Crystal; Space group; Case; Functional; Remark; Result
Al3Zr4C6; P-6m2; -; r2SCAN; -; net magnetic moment 0.00 μB/atom
ZrMgTeO6; P321; -; DD-r2SCANH with spin-orbit coupling; -; theoretical band gap 6.32 eV
Pd3NaH2; Cmmm; (021) surface plane; r2SCAN+rVV10; -; surface energy 0.81 J/m2
Ba2La2Bi3; I213; -; PBE; -; theoretical band gap 0.00 eV
Si: silicon with 1 Pt and 1 H added, structure 152a02; -; -; r2SCAN; -; energy from the start -0.98 eV
NiBaAs; P6_3/mmc; -; PBEsol; -; volume 23.0 Å³/atom
crystal of WS2 grown at anion share 0.85 and a temperature of 1000 °C, with niobium doping of 10^20.4 per cm³; -; -; VASP (PBEsol); an upper limit; log10 of the compensating charge per cm³ 12
Al8ZnAs9; P3m1; -; r2SCAN; -; net magnetic moment 0.00 μB/atom
ZrO2: monoclinic ZrO2 with 1 Nb added, and 1 O and 1 Zr removed, in charge state +1, structure 6c28d2; -; -; our DFT code (PBEsol); -; energy from the start -0.50 eV
Zn(pyrazine)2TiF6 at +2% strain; -; -; r2SCAN-D4 geometry with van der Waals radii; -; free diameter at the neck 3.59 Å
ScPt2Sn; P63/mmc; -; r2SCAN; -; "density 12.33 g/cm³; energy above competing phases 15 meV/atom; cohesive energy 5.67 eV/atom; states at Fermi level 0.40 per eV per atom"
Sb2S3 (antimony sulfide); P-3m1; (0001) surface plane; PBE; -; ionization energy 5.92 eV